Computed values

| Crystal | Symmetry | System | Theory | Remark | Result |
|---|---|---|---|---|---|
| HfO₂ (polar orthorhombic, No. 29) doped with Lu and Nb on 6.25% and 6.25% of the cation sites respectively | - | stress-free, one quasi-random Hf28Lu2Nb2O64 cell | HSE | not checked against measurements | cell length a 5.250 Å; cell length b 5.038 Å; unit-cell dimension along the c axis 5.067 Å |
| gas-phase reaction HfCp2Me2 → HfCpMe2 + Cp | - | - | CCSD(T)//PBE0-D3(BJ) | not checked against measurements | ΔH_diss(298 K) of the bond 447.4 kJ mol⁻¹ |
| (001)-(2×1) surface of Si₀.₅Ge₀.₅ strained to silicon (−2.0%), hydrogen-terminated away from the reaction site | - | reaction SiH2Cl2(g) → SiH2Cl* + Cl* (dissociative adsorption) at the two atoms of one dimer (bare Si and bare Si), 2.36 nm² cell | transition-state theory on rev-vdW-DF2//r2SCAN+rVV10 | r2SCAN+rVV10 missed its lab check on barriers; one random arrangement of the alloy | log10 of the surface reaction rate constant in s⁻¹, starting from the adsorbed state, at 800 °C 11.2; log10 of the surface reaction rate constant in s⁻¹, starting from the adsorbed state, at 1000 °C 11.3 |
| amorphous In-Zn oxide (In:Zn = 1:2) | - | O atom (bonded to 3 In and 1 Zn; 2.93 Å from the defect) at an O vacancy (charge 0; the missing O was bonded to 2 In and 3 Zn; nearest metals Zn at 2.0 Å, In at 2.0 Å, Zn at 2.1 Å, In at 2.2 Å and Zn at 2.5 Å) | HSE06 on r2SCAN geometries | such values missed their lab check; a learned potential made the glass; it may ionize in a larger cell | ¹⁷O QCC (C_Q) -2.30 MHz |
| diamond cubic Si | Fd-3m | Bi on Si's site next to a vacancy of Si, net spin 2 μB at charge +1 and 1 μB at charge 0 | r²SCAN | the spin is unsure; may be a broken-symmetry spin state; this method missed its lab check | donor level (+/0) above Ev 0.04 eV; donor level (+/0) below Ec 0.73 eV |
| Zn₇Ru₉Sb₈ | Fm-3m | r2SCAN structure | r2SCAN + SOC | - | areal ballistic conductance for transport normal to the (001) plane 0.190 ×10¹⁵ S/m²; areal ballistic conductance for transport normal to the (110) plane 0.186 ×10¹⁵ S/m²; areal ballistic conductance for transport normal to the (111) plane 0.191 ×10¹⁵ S/m² |
| formation of the VO⁺/O⁻ ion pair in electron collisions with free VO₂ molecules | - | - | r2SCAN-D4//ωB97X-D3(BJ) | not checked against measurements | reaction threshold energy from thermochemistry at 0 K 11.92 eV |
| ZrHfO₄ | Pc | F–vacancy defect pair (F_O–V_O), polar orthorhombic phase, Hf and Zr in alternate (001) planes, charge 0, spin 1/2, on the O site with 2 Hf and 1 Zr at a mean 2.11 Å and the O site with 2 Hf and 2 Zr at a mean 2.19 Å, about C1 symmetry, nucleus: Zr with 7 O at 2.03 to 2.30 Å, 3.56 Å from the atom with the most spin | DD-PBE0 on HSE06 geometries | - | N↑ − N↓ in the atom's Voronoi cell 0.006 electrons |
| H at the coincidence interface of Ru(0001) with N-terminated TiN(111) | - | most stable interstitial site, one solute atom per 1.01 nm², matched at 16:13 surface cells, rotated by 13.9°, TiN strained by 0.3% and 0.3% | r²SCAN | not checked against measurements; an idealized interface, with no sites tried inside the TiN | segregation energy from interstitial solution in bulk ruthenium (negative when the solute is bound) 0.09 eV |
| cubic BAs | - | Sb-on-As substitution (Sb_As), with the pure elements as reservoirs | HSE | not checked against measurements | formation energy ΔEf with the Fermi level at the center of the bandgap 1.24 eV; favored charge state for the Fermi level at the gap center 0.00 e; charge-state 0 formation energy (EF at the VB maximum) 1.24 eV |
| (40-41) twin–matrix interface in MoP (structure type WC) | - | - | r²SCAN | not checked against measurements | grain boundary formation energy 1.449 J/m2; excess volume per unit area 0.27 Å |
| clean (110) facet of Mo | - | bis(ethylbenzene)molybdenum adsorbed on a full inhibitor layer of butanal (bound by butanal → C4H7O* + ½ H2; 5.9 per nm²), 1.54 nm² cell, gas at 10 Pa | transition-state theory on optB88-vdW//r2SCAN+rVV10 | not checked against measurements; with estimated vibrations | log10 of the fractional coverage of physisorbed or chemisorbed intact molecules in equilibrium with the gas at 250 °C, not counting reactions -7.0 |
| removal of one bromine atom from an isolated WO₂Br₂ molecule to leave WO₂Br | - | - | CCSD(T)//ωB97X-D3(BJ) | not checked against measurements; some of this molecule's thresholds have a large triples correction | dissociation energy at 0 K 3.93 eV |
| ZnInGaO4 | R3m | Y on In's site, ordered model, neutral, 1e20 defects/cm³, averaged over directions | r2SCAN + T-matrix and Boltzmann transport | this method missed its lab check; the real, disordered material conducts heat much less well | lattice thermal conductivity at room temperature with defect scattering from the mass difference only 24.5 W m-1 K-1; lattice thermal conductivity at room temperature with defect scattering from force-constant changes only 24.0 W m-1 K-1 |
| amorphous HfO₂ with 6.7 OH/nm² | - | reaction [C6H13S]* + HfCp(NMe2)3 → NMe2* + [C6H13S]Hf(C5H5)(NMe2)2 (HfCp(NMe2)3 = (cyclopentadienyl)tris(dimethylamido)hafnium) at a full inhibitor layer of hexanethiol (bound by HexSH + OH* → C6H13S* + H2O; 4.2 per nm²), 1.19 nm² cell | HSE06-D3(BJ)//r2SCAN+rVV10 | not checked against measurements; one patch of a glass that a learned potential made; other bonds change too; the separated products may be too high | energy of the separated products relative to the separated reactants 1.08 eV |
| the gas-phase dissociative ionization e⁻ + SnMeF → SnF + CH3⁺ + 2 e⁻ | - | - | ωB97M-V//ωB97X-D3(BJ) | not checked against measurements | reaction threshold energy from thermochemistry at 0 K 12.16 eV |